{"compound": "MoF6* on Si-terminated Mo3Si(110) precovered by CH3* at 5.9 nm⁻²", "system": "slab area 1.35 × 10⁻¹⁴ cm² per cell", "method": "rev-vdW-DF2", "remark": "the layer rearranges into a higher form than its reference, and a lower one may exist", "closest F(ads)–Si(surf) contact [angstrom]": 1.78, "closest F(ads)–Mo(surf) contact [angstrom]": 2.15, "length of the longest Mo-F bond within the adsorbed species [angstrom]": 2.14}